DFT results

KNaZrCl6 (space group P-31c); r2SCAN+rVV10; effective mass of electrons: 16.00 m_0
dibismuth triselenide (space group R-3c); r2SCAN+rVV10; effective mass of electrons: 0.25 m_0; vs expt.: Bi2Se3 (R-3m): electron mass = 0.155 m_e